Simulation summary

HSE06 ΔSCF on r2SCAN+rVV10 geometries predicts that a C atom (in C9H24HfN3; bonded to 3 H and N; one of 3 alike) of the adsorbed product of the step Hf(NEtMe)4 → Hf(NEtMe)3* + NEtMe* on bare α-Al2O3 (0001) substrate (coverage 0.73 per nm²) (remark: not checked against measurements; the product may have lower forms) has a core-level shift of C 1s, referenced to C bonded to 3 H and N in isolated Hf(NEtMe)4, mean of 4 such atoms of -0.38 eV.
ωB97M-V//ωB97X-D3(BJ) predicts that the gas-phase dissociation InCl2(iPr-amd)⁻ → InCl2⁻ + iPr-amd (iPr-amd: N,N'-diisopropylacetamidinato) (remark: not checked against measurements) has a fragmentation energy at 0 K of 1.44 eV.
rev-vdW-DF2 on r2SCAN+rVV10 geometries gives the reaction P=O + HCl → P(Cl)-OH of one molecule with one P=O bond in BPSG dielectric containing three boron and two phosphorus atoms per 14 silicon atoms (represented by Si28B6P4O75) (at one 1.45 Å bond picked as typical, with the attacked P bonded to O at 1.45, O at 1.56, O at 1.56 and O at 1.58 Å, and the double bond's O to 1 P) (remark: the same calculation in r2SCAN+rVV10 missed its lab check on reaction energies; the glass is a bond-switching model; includes a lasting rearrangement of the glass) a ΔEr with respect to the isolated gas molecule and the empty glass host (exothermic if < 0) of 0.68 eV.
hybrid DFT (HSE06) gives Ge on La's site in hexagonal La2O3 in P-3m1 (net spin 0 μB at charge -1 and 1 μB at charge -2) (remark: one charge is never the lowest (negative U)) a (1-/2-) defect level above the top of the valence band of 4.78 eV and a (1-/2-) defect level below the bottom of the conduction band of 0.46 eV.